Relaxed structures from a DFT study of the etch step *NH + HCl(g) → Cl (on 2 W) + *NH-H (HCl splitting its H-Cl bond; once the site has reacted with 1 HCl) on bare tetragonal W2N(001), of the β-Mo2N type

They can include metastable forms and reference structures, such as a clean host or a free molecule. Learned potentials proposed many of the starting structures, and made any amorphous part.

A slab (32 N and 64 W atoms), relaxed in r2SCAN+rVV10 with the first 48 atoms held:
96
Lattice="12.1025 0 0 0 12.1025 0 0 0 20" pbc="T T F"
W 3.026 0 6
W 9.077 0 6
W 0 3.026 6
W 6.051 3.026 6
W 3.026 6.051 6
W 9.077 6.051 6
W 0 9.077 6
W 6.051 9.077 6
N 4.538 1.513 6.143
N 10.59 1.513 6.143
N 1.513 4.538 6.143
N 7.564 4.538 6.143
N 4.538 7.564 6.143
N 10.59 7.564 6.143
N 1.513 10.59 6.143
N 7.564 10.59 6.143
W 0 0 6.286
W 6.051 0 6.286
W 3.026 3.026 6.286
W 9.077 3.026 6.286
W 0 6.051 6.286
W 6.051 6.051 6.286
W 3.026 9.077 6.286
W 9.077 9.077 6.286
W 1.513 1.513 7.96
W 7.564 1.513 7.96
W 4.538 4.538 7.96
W 10.59 4.538 7.96
W 1.513 7.564 7.96
W 7.564 7.564 7.96
W 4.538 10.59 7.96
W 10.59 10.59 7.96
N 3.026 0 8.103
N 9.077 0 8.103
N 0 3.026 8.103
N 6.051 3.026 8.103
N 3.026 6.051 8.103
N 9.077 6.051 8.103
N 0 9.077 8.103
N 6.051 9.077 8.103
W 4.538 1.513 8.246
W 10.59 1.513 8.246
W 1.513 4.538 8.246
W 7.564 4.538 8.246
W 4.538 7.564 8.246
W 10.59 7.564 8.246
W 1.513 10.59 8.246
W 7.564 10.59 8.246
W 0 0 10.138
W 6.049 0.001 10.138
N 1.513 1.512 10.075
N 7.563 1.512 10.076
W 3.025 3.025 10.136
W 9.078 3.024 10.138
N 4.539 4.537 10.076
N 10.59 4.537 10.075
W 0.001 6.051 10.139
W 6.051 6.052 10.139
N 1.513 7.562 10.075
N 7.565 7.564 10.075
W 3.024 9.077 10.136
W 9.077 9.078 10.138
N 4.537 10.589 10.075
N 10.59 10.589 10.075
W 3.026 -0.001 10.344
W 9.078 0.001 10.343
W 0.001 3.025 10.343
W 6.052 3.026 10.343
W 3.027 6.05 10.344
W 9.078 6.051 10.343
W 0.001 9.077 10.343
W 6.052 9.077 10.343
W 4.536 1.513 11.977
W 10.588 1.51 11.978
W 1.516 4.538 11.978
W 7.569 4.538 11.975
W 4.537 7.563 11.977
W 10.587 7.562 11.977
W 1.514 10.587 11.978
W 7.567 10.589 11.976
W 1.513 1.512 12.084
W 7.563 1.513 12.084
W 4.545 4.539 12.084
W 10.594 4.537 12.084
W 1.512 7.563 12.084
W 7.562 7.563 12.084
W 4.544 10.589 12.084
W 10.594 10.588 12.083
N 0.002 -0.001 12.348
N 6.052 0 12.35
N 3.027 3.026 12.346
N 9.079 3.024 12.347
N 0.001 6.051 12.348
N 6.053 6.05 12.35
N 3.028 9.077 12.345
N 9.078 9.077 12.346

A slab (1 Cl, 1 H, 32 N and 64 W atoms, net moment 0.4 μB), relaxed in r2SCAN+rVV10 with the first 48 atoms held:
98
Lattice="12.1025 0 0 0 12.1025 0 0 0 20" pbc="T T F"
W 3.026 0 6
W 9.077 0 6
W 0 3.026 6
W 6.051 3.026 6
W 3.026 6.051 6
W 9.077 6.051 6
W 0 9.077 6
W 6.051 9.077 6
N 4.538 1.513 6.143
N 10.59 1.513 6.143
N 1.513 4.538 6.143
N 7.564 4.538 6.143
N 4.538 7.564 6.143
N 10.59 7.564 6.143
N 1.513 10.59 6.143
N 7.564 10.59 6.143
W 0 0 6.286
W 6.051 0 6.286
W 3.026 3.026 6.286
W 9.077 3.026 6.286
W 0 6.051 6.286
W 6.051 6.051 6.286
W 3.026 9.077 6.286
W 9.077 9.077 6.286
W 1.513 1.513 7.96
W 7.564 1.513 7.96
W 4.538 4.538 7.96
W 10.59 4.538 7.96
W 1.513 7.564 7.96
W 7.564 7.564 7.96
W 4.538 10.59 7.96
W 10.59 10.59 7.96
N 3.026 0 8.103
N 9.077 0 8.103
N 0 3.026 8.103
N 6.051 3.026 8.103
N 3.026 6.051 8.103
N 9.077 6.051 8.103
N 0 9.077 8.103
N 6.051 9.077 8.103
W 4.538 1.513 8.246
W 10.59 1.513 8.246
W 1.513 4.538 8.246
W 7.564 4.538 8.246
W 4.538 7.564 8.246
W 10.59 7.564 8.246
W 1.513 10.59 8.246
W 7.564 10.59 8.246
W 12.085 12.071 10.042
W 6.05 0.01 10.136
N 7.564 1.538 10.061
W 3.043 3.038 10.062
W 9.014 3.105 10.066
N 4.543 4.537 10.054
N 10.579 4.559 10.054
W 6.07 6.053 10.129
W 12.099 6.054 10.136
N 1.525 7.553 10.069
N 7.557 7.556 10.073
W 3.069 9.015 10.096
W 9.076 9.074 10.129
N 4.547 10.583 10.052
N 10.582 10.575 10.096
N 1.531 1.515 10.305
W 6.049 3.053 10.327
W 3.055 6.054 10.32
W 9.117 6.103 10.347
W 6.108 9.136 10.337
W 12.081 9.055 10.342
W 9.011 12.074 10.322
W 3.076 0.099 10.372
W 0.046 3.008 10.376
W 10.431 1.578 11.871
W 4.561 7.577 11.949
W 1.635 10.455 11.854
W 4.501 1.623 11.972
W 1.607 4.522 11.956
W 7.585 4.546 11.962
W 10.599 7.621 11.991
W 7.604 10.598 11.999
W 7.462 1.531 12.063
W 10.66 4.542 12.052
W 4.663 4.678 12.07
W 1.545 7.465 12.069
W 7.612 7.62 12.077
W 4.603 10.617 12.051
W 10.62 10.704 12.117
N 3.117 3.139 12.191
W 0.831 0.754 12.275
N 9.016 3.081 12.312
N 3.116 9.002 12.319
N 6.041 0.006 12.367
N 12.101 6.047 12.361
N 6.15 6.143 12.382
N 9.147 9.148 12.374
N 11.148 0.309 13.315
Cl 1.811 11.477 14.138
H 11.018 0.249 14.322

A slab (1 Cl, 1 H, 32 N and 64 W atoms, net moment 0.1 μB), relaxed in r2SCAN+rVV10 with the first 48 atoms held:
98
Lattice="12.1025 0 0 0 12.1025 0 0 0 20" pbc="T T F"
W 3.026 0 6
W 9.077 0 6
W 0 3.026 6
W 6.051 3.026 6
W 3.026 6.051 6
W 9.077 6.051 6
W 0 9.077 6
W 6.051 9.077 6
N 4.538 1.513 6.143
N 10.59 1.513 6.143
N 1.513 4.538 6.143
N 7.564 4.538 6.143
N 4.538 7.564 6.143
N 10.59 7.564 6.143
N 1.513 10.59 6.143
N 7.564 10.59 6.143
W 0 0 6.286
W 6.051 0 6.286
W 3.026 3.026 6.286
W 9.077 3.026 6.286
W 0 6.051 6.286
W 6.051 6.051 6.286
W 3.026 9.077 6.286
W 9.077 9.077 6.286
W 1.513 1.513 7.96
W 7.564 1.513 7.96
W 4.538 4.538 7.96
W 10.59 4.538 7.96
W 1.513 7.564 7.96
W 7.564 7.564 7.96
W 4.538 10.59 7.96
W 10.59 10.59 7.96
N 3.026 0 8.103
N 9.077 0 8.103
N 0 3.026 8.103
N 6.051 3.026 8.103
N 3.026 6.051 8.103
N 9.077 6.051 8.103
N 0 9.077 8.103
N 6.051 9.077 8.103
W 4.538 1.513 8.246
W 10.59 1.513 8.246
W 1.513 4.538 8.246
W 7.564 4.538 8.246
W 4.538 7.564 8.246
W 10.59 7.564 8.246
W 1.513 10.59 8.246
W 7.564 10.59 8.246
W 3.007 9.066 10.003
W 12.09 0.01 10.076
N 1.52 1.527 10.093
N 7.558 1.507 10.083
W 3.032 3.035 10.111
W 9.082 3.028 10.119
N 4.543 4.548 10.064
N 10.595 4.552 10.079
W 6.061 6.048 10.142
N 1.51 7.587 10.066
N 7.553 7.56 10.065
W 9.067 9.069 10.109
N 4.514 10.575 10.081
N 10.574 10.584 10.095
W 0.008 6.071 10.153
W 6.042 12.07 10.169
W 6.053 3.031 10.335
W 12.083 3.004 10.327
W 3.019 6.05 10.331
W 9.078 6.053 10.345
W 9.075 12.097 10.343
W 6.05 9.103 10.353
W 12.088 9.082 10.352
W 2.987 12.088 10.354
W 4.532 1.573 11.945
W 4.502 7.561 11.95
W 10.673 1.434 11.952
W 1.536 4.503 11.965
W 7.581 4.515 11.977
W 10.56 7.586 11.977
W 1.586 10.62 12.039
W 7.605 10.567 11.988
W 1.354 1.448 12.101
W 7.543 1.551 12.084
W 10.562 4.535 12.081
W 4.539 4.594 12.071
W 1.434 7.445 12.08
W 7.529 7.565 12.073
N 3.022 9.028 12.087
W 4.577 10.726 12.123
W 10.713 10.695 12.108
N 3.006 2.99 12.29
N 9.109 2.986 12.33
N 6.072 6.046 12.35
N 9.114 9.107 12.295
N 6.104 0.05 12.392
N 12.05 5.995 12.385
N 0.066 12.028 13.016
H 0.097 12.018 14.043
Cl 3.11 11.029 14.154

A slab (1 Cl, 1 H, 32 N and 64 W atoms), relaxed in r2SCAN+rVV10 with the first 48 atoms held:
98
Lattice="12.1025 0 0 0 12.1025 0 0 0 20" pbc="T T F"
W 3.026 0 6
W 9.077 0 6
W 0 3.026 6
W 6.051 3.026 6
W 3.026 6.051 6
W 9.077 6.051 6
W 0 9.077 6
W 6.051 9.077 6
N 4.538 1.513 6.143
N 10.59 1.513 6.143
N 1.513 4.538 6.143
N 7.564 4.538 6.143
N 4.538 7.564 6.143
N 10.59 7.564 6.143
N 1.513 10.59 6.143
N 7.564 10.59 6.143
W 0 0 6.286
W 6.051 0 6.286
W 3.026 3.026 6.286
W 9.077 3.026 6.286
W 0 6.051 6.286
W 6.051 6.051 6.286
W 3.026 9.077 6.286
W 9.077 9.077 6.286
W 1.513 1.513 7.96
W 7.564 1.513 7.96
W 4.538 4.538 7.96
W 10.59 4.538 7.96
W 1.513 7.564 7.96
W 7.564 7.564 7.96
W 4.538 10.59 7.96
W 10.59 10.59 7.96
N 3.026 0 8.103
N 9.077 0 8.103
N 0 3.026 8.103
N 6.051 3.026 8.103
N 3.026 6.051 8.103
N 9.077 6.051 8.103
N 0 9.077 8.103
N 6.051 9.077 8.103
W 4.538 1.513 8.246
W 10.59 1.513 8.246
W 1.513 4.538 8.246
W 7.564 4.538 8.246
W 4.538 7.564 8.246
W 10.59 7.564 8.246
W 1.513 10.59 8.246
W 7.564 10.59 8.246
W 9.062 9.063 10.015
N 1.531 1.531 10.085
N 7.565 1.504 10.072
W 3.041 3.041 10.102
W 9.069 3.024 10.121
N 10.584 4.531 10.072
N 4.557 4.558 10.071
W 12.099 6.054 10.142
N 1.504 7.565 10.072
N 7.562 7.563 10.064
W 3.024 9.069 10.121
N 4.53 10.584 10.073
N 10.581 10.58 10.128
W 6.053 12.099 10.143
W 12.095 12.096 10.098
W 6.057 6.058 10.156
W 3.018 0.004 10.335
W 0.006 3.02 10.333
W 6.047 3.016 10.341
W 3.016 6.048 10.342
W 9.087 6.058 10.338
W 6.058 9.087 10.339
W 12.099 9.112 10.358
W 9.11 12.099 10.36
W 10.671 1.455 11.947
W 10.546 7.566 11.948
W 4.528 1.531 11.969
W 1.531 4.529 11.969
W 7.585 4.513 11.971
W 4.512 7.586 11.972
W 7.57 10.546 11.95
W 1.452 10.667 11.952
W 1.431 1.432 12.095
W 7.548 1.527 12.076
W 4.543 4.543 12.077
W 10.587 4.563 12.077
W 7.5 7.499 12.079
W 1.524 7.551 12.077
N 9.089 9.085 12.108
W 4.563 10.588 12.078
W 10.745 10.751 12.239
N 2.996 2.996 12.293
N 9.118 2.993 12.324
N 2.992 9.12 12.322
N 6.059 0.004 12.355
N 6.023 6.024 12.371
N 0.005 6.057 12.354
N 0.092 0.089 13.053
H 0.072 0.076 14.079
Cl 10.349 10.397 14.554

A slab (1 Cl, 1 H, 32 N and 64 W atoms), relaxed in r2SCAN+rVV10 with the first 48 atoms held:
98
Lattice="12.1025 0 0 0 12.1025 0 0 0 22.5" pbc="T T F"
W 3.026 0 6
W 9.077 0 6
W 0 3.026 6
W 6.051 3.026 6
W 3.026 6.051 6
W 9.077 6.051 6
W 0 9.077 6
W 6.051 9.077 6
N 4.538 1.513 6.143
N 10.59 1.513 6.143
N 1.513 4.538 6.143
N 7.564 4.538 6.143
N 4.538 7.564 6.143
N 10.59 7.564 6.143
N 1.513 10.59 6.143
N 7.564 10.59 6.143
W 0 0 6.286
W 6.051 0 6.286
W 3.026 3.026 6.286
W 9.077 3.026 6.286
W 0 6.051 6.286
W 6.051 6.051 6.286
W 3.026 9.077 6.286
W 9.077 9.077 6.286
W 1.513 1.513 7.96
W 7.564 1.513 7.96
W 4.538 4.538 7.96
W 10.59 4.538 7.96
W 1.513 7.564 7.96
W 7.564 7.564 7.96
W 4.538 10.59 7.96
W 10.59 10.59 7.96
N 3.026 0 8.103
N 9.077 0 8.103
N 0 3.026 8.103
N 6.051 3.026 8.103
N 3.026 6.051 8.103
N 9.077 6.051 8.103
N 0 9.077 8.103
N 6.051 9.077 8.103
W 4.538 1.513 8.246
W 10.59 1.513 8.246
W 1.513 4.538 8.246
W 7.564 4.538 8.246
W 4.538 7.564 8.246
W 10.59 7.564 8.246
W 1.513 10.59 8.246
W 7.564 10.59 8.246
W 9.062 9.063 10.014
N 1.531 1.531 10.085
N 7.565 1.504 10.072
W 3.041 3.041 10.102
W 9.069 3.024 10.121
N 10.584 4.531 10.072
N 4.558 4.558 10.071
W 12.1 6.054 10.142
N 1.504 7.565 10.072
N 7.562 7.563 10.064
W 3.025 9.069 10.121
N 4.53 10.584 10.072
N 10.58 10.58 10.128
W 6.054 12.098 10.143
W 12.096 12.096 10.098
W 6.058 6.058 10.156
W 3.019 0.005 10.334
W 0.005 3.02 10.334
W 6.047 3.016 10.341
W 3.017 6.048 10.341
W 9.087 6.059 10.338
W 6.059 9.088 10.338
W 12.1 9.112 10.36
W 9.11 12.098 10.359
W 10.67 1.454 11.948
W 10.546 7.568 11.949
W 7.57 10.546 11.95
W 4.528 1.531 11.969
W 1.531 4.528 11.969
W 7.586 4.513 11.971
W 4.512 7.586 11.971
W 1.455 10.668 11.95
W 1.43 1.431 12.095
W 7.548 1.527 12.076
W 4.544 4.544 12.077
W 10.587 4.565 12.077
W 7.5 7.499 12.079
W 1.525 7.55 12.076
N 9.088 9.087 12.108
W 4.564 10.589 12.077
W 10.746 10.749 12.239
N 2.997 2.996 12.292
N 9.119 2.993 12.323
N 2.993 9.119 12.322
N 6.059 0.004 12.355
N 6.024 6.024 12.371
N 0.005 6.058 12.354
N 0.093 0.088 13.053
H 0.074 0.072 14.079
Cl 10.366 10.385 14.555

A slab (2 Cl, 2 H, 32 N and 64 W atoms, net moment 0.2 μB), relaxed in r2SCAN+rVV10 with the first 48 atoms held:
100
Lattice="12.1025 0 0 0 12.1025 0 0 0 22.5" pbc="T T F"
W 3.026 0 6
W 9.077 0 6
W 0 3.026 6
W 6.051 3.026 6
W 3.026 6.051 6
W 9.077 6.051 6
W 0 9.077 6
W 6.051 9.077 6
N 4.538 1.513 6.143
N 10.59 1.513 6.143
N 1.513 4.538 6.143
N 7.564 4.538 6.143
N 4.538 7.564 6.143
N 10.59 7.564 6.143
N 1.513 10.59 6.143
N 7.564 10.59 6.143
W 0 0 6.286
W 6.051 0 6.286
W 3.026 3.026 6.286
W 9.077 3.026 6.286
W 0 6.051 6.286
W 6.051 6.051 6.286
W 3.026 9.077 6.286
W 9.077 9.077 6.286
W 1.513 1.513 7.96
W 7.564 1.513 7.96
W 4.538 4.538 7.96
W 10.59 4.538 7.96
W 1.513 7.564 7.96
W 7.564 7.564 7.96
W 4.538 10.59 7.96
W 10.59 10.59 7.96
N 3.026 0 8.103
N 9.077 0 8.103
N 0 3.026 8.103
N 6.051 3.026 8.103
N 3.026 6.051 8.103
N 9.077 6.051 8.103
N 0 9.077 8.103
N 6.051 9.077 8.103
W 4.538 1.513 8.246
W 10.59 1.513 8.246
W 1.513 4.538 8.246
W 7.564 4.538 8.246
W 4.538 7.564 8.246
W 10.59 7.564 8.246
W 1.513 10.59 8.246
W 7.564 10.59 8.246
W 3.028 3.025 10.049
W 3.019 9.066 10.023
W 9.047 9.059 9.995
W 0.011 0.01 10.106
N 1.522 1.516 10.066
N 7.564 1.506 10.076
W 9.088 3.031 10.119
N 4.539 4.546 10.075
N 10.606 4.539 10.076
W 0.025 6.051 10.149
N 1.528 7.57 10.062
N 7.539 7.57 10.064
N 4.508 10.591 10.077
N 10.574 10.571 10.108
W 6.021 6.07 10.17
W 6.021 12.076 10.178
W 0.02 3.004 10.347
W 6.036 2.997 10.333
W 3.009 6.036 10.35
W 9.082 6.049 10.322
W 12.094 9.105 10.33
W 9.067 12.081 10.333
W 3.012 0.011 10.379
W 6.038 9.072 10.352
W 10.693 1.456 11.91
W 10.565 7.564 11.936
W 4.532 1.572 11.981
W 1.561 4.509 11.964
W 7.602 4.504 11.958
W 4.515 7.692 12.007
W 1.423 10.628 11.964
W 7.698 10.596 11.974
W 7.522 1.548 12.07
W 10.556 4.549 12.071
W 4.595 4.569 12.085
W 7.549 7.438 12.067
W 1.405 7.496 12.07
N 9.11 9.031 12.079
N 2.911 9.141 12.114
W 4.669 10.601 12.127
W 1.381 1.39 12.24
N 3 3.001 12.18
W 10.686 10.735 12.16
N 9.109 2.971 12.329
N 6.086 0.039 12.388
N 6.044 6.026 12.38
N 12.071 5.989 12.382
N 12.084 12.046 13.083
H 1.589 1.631 13.955
Cl 4.978 9.115 14.129
Cl 9.075 11.009 14.139
H 12.056 12.056 14.104

A slab (1 Cl, 1 H, 32 N and 64 W atoms), relaxed in r2SCAN+rVV10 with the first 48 atoms held:
98
Lattice="12.1025 0 0 0 12.1025 0 0 0 22.5" pbc="T T F"
W 3.026 0 6
W 9.077 0 6
W 0 3.026 6
W 6.051 3.026 6
W 3.026 6.051 6
W 9.077 6.051 6
W 0 9.077 6
W 6.051 9.077 6
N 4.538 1.513 6.143
N 10.59 1.513 6.143
N 1.513 4.538 6.143
N 7.564 4.538 6.143
N 4.538 7.564 6.143
N 10.59 7.564 6.143
N 1.513 10.59 6.143
N 7.564 10.59 6.143
W 0 0 6.286
W 6.051 0 6.286
W 3.026 3.026 6.286
W 9.077 3.026 6.286
W 0 6.051 6.286
W 6.051 6.051 6.286
W 3.026 9.077 6.286
W 9.077 9.077 6.286
W 1.513 1.513 7.96
W 7.564 1.513 7.96
W 4.538 4.538 7.96
W 10.59 4.538 7.96
W 1.513 7.564 7.96
W 7.564 7.564 7.96
W 4.538 10.59 7.96
W 10.59 10.59 7.96
N 3.026 0 8.103
N 9.077 0 8.103
N 0 3.026 8.103
N 6.051 3.026 8.103
N 3.026 6.051 8.103
N 9.077 6.051 8.103
N 0 9.077 8.103
N 6.051 9.077 8.103
W 4.538 1.513 8.246
W 10.59 1.513 8.246
W 1.513 4.538 8.246
W 7.564 4.538 8.246
W 4.538 7.564 8.246
W 10.59 7.564 8.246
W 1.513 10.59 8.246
W 7.564 10.59 8.246
W 9.053 9.064 10.004
N 1.529 1.526 10.097
N 7.566 1.506 10.069
W 3.037 3.034 10.105
W 9.072 3.032 10.119
N 10.588 4.534 10.069
N 4.558 4.559 10.073
W 0.008 6.047 10.136
N 1.513 7.562 10.069
N 7.558 7.577 10.065
W 3.032 9.068 10.118
N 4.533 10.585 10.077
N 10.583 10.577 10.119
W -0.001 12.09 10.1
W 6.056 6.067 10.159
W 6.055 12.078 10.156
W 0.001 3.019 10.33
W 6.041 3.012 10.335
W 3.027 6.055 10.346
W 9.081 6.054 10.329
W 0.011 9.117 10.348
W 3.006 12.097 10.347
W 9.072 12.094 10.34
W 6.042 9.074 10.357
W 10.664 1.489 11.922
W 10.566 7.557 11.941
W 4.521 1.54 11.973
W 1.536 4.521 11.969
W 7.593 4.514 11.97
W 4.511 7.59 11.985
W 7.675 10.594 11.992
W 1.439 10.652 11.978
W 1.392 1.416 12.11
W 7.502 1.535 12.069
W 4.539 4.534 12.078
W 10.576 4.575 12.073
W 7.507 7.456 12.08
W 1.499 7.558 12.076
N 9.111 9.032 12.081
W 4.554 10.601 12.086
W 10.68 10.768 12.173
N 2.985 2.983 12.292
N 9.104 2.984 12.318
N 0.014 6.04 12.347
N 2.989 9.114 12.321
N 6.048 0.001 12.362
N 6.011 6.009 12.381
N 0.019 0.032 13.062
H 12.092 0.057 14.088
Cl 9.128 11.02 14.164
